Computed values

Crystal, Symmetry, Case, Functional, Remark, Result
MgCd4Te5, R3m, -, DFT (r2SCAN), -, calculated bandgap 1.4 eV
ordered GaP0.625As0.375, P3m1, "aluminum dopant on a gallium site (site 2 of 8), 1 of 24 replaced", DFT-LDA, doubtful: it includes the strain energy of another functional's geometry, energy of substitution -0.4 eV
Al4 La1 Pd2 Ru1, R-3m, -, DFT (PBEsol), -, mean density of states in a window of roughly ±0.4 eV centred on EF 0.423 states/eV per atom
ordered PuSe0.5S0.5, P4/mmm, -, MACE-MPA-0 (machine-learned potential), -, shear modulus (VRH average) 43.88 GPa; E_VRH 108.7 GPa; enthalpy of mixing ΔH_mix from the Fm-3m end members PuSe and PuS 27.12 meV atom⁻¹; Voigt-Reuss-Hill Poisson ratio ν_VRH 0.239; longitudinal sound velocity vl (polycrystalline) 3.489 km s⁻¹; polycrystalline transverse sound velocity 2.043 km s⁻¹